vdW-DF predicts that Zr2S3Se [Fmm2] (remark: doubtful: it includes the strain energy of another functional's geometry) has a formation energy per atom of -1.30 eV per atom.
r²SCAN+rVV10 predicts that Pt₂Ti₂MoWS₁₂ [C2] (remark: doubtful: it includes the strain energy of another functional's geometry) has a formation energy per atom of -0.83 eV per atom.
SevenNet-0 (machine-learned potential) gives Ba₂CuBr₆ [I4/mmm] a formation energy per atom of -1.65 eV per atom.
rMS-RPBEl predicts that Hf₂ZrSe₆ [R3̄] (remark: doubtful: it includes the strain energy of another functional's geometry) has a formation energy per atom of -1.30 eV per atom.
DFT (PBEsol) gives In₄B₂P₅Sb [P3m1] a formation energy per atom of 0.19 eV per atom.
DFT (r2SCAN) predicts that Co₂NiSi₂ [R3m] (remark: doubtful: it includes the strain energy of another functional's geometry) has a formation energy per atom of -0.30 eV per atom.
rev-vdW-DF2 gives Pb2CdBr6 [P-31m] a formation energy per atom of -1.11 eV per atom.
SOGGA11 gives Li3Y3Pd2PtSi3 [Cm] (Cm order) a formation energy per atom of -0.83 eV per atom.
MACE-MPA-0 (machine-learned potential) gives CdSnGe2P3As [P1] a formation energy per atom of 0.00 eV per atom.
DFT (LDA) predicts that Cd₂Hg₄Se₃Te₃ [P3m1] (remark: doubtful: it includes the strain energy of another functional's geometry) has a formation energy per atom of -0.26 eV per atom.
rev-vdW-DF2 gives Pd₃TeSSe₄ [P3m1] a formation energy per atom of -0.30 eV per atom.
DFT (r2SCAN) gives CrSn [P2₁3] (remark: not the ground state; doubtful) a formation energy per atom of 0.25 eV per atom.
MACE-MPA-0 (machine-learned potential) predicts that A15 Mo₃Si has a formation energy per atom of -0.32 eV per atom. When it is measured, the formation enthalpy is -0.3013 eV/atom (cubic, 298 K).
DFT (LDA) predicts that Ti₅Ga₂C₃ [R3̄m] (remark: doubtful: it includes the strain energy of another functional's geometry) has a formation energy per atom of -0.91 eV per atom.
DFT (PBEsol) predicts that ordered AlAs₀.₈Sb₀.₂ [Imm2] has a formation energy per atom of -0.36 eV per atom.
PET-OMat-S (machine-learned potential) predicts that Pd₅Si₃ [Cmmm] has a formation energy per atom of -0.46 eV per atom.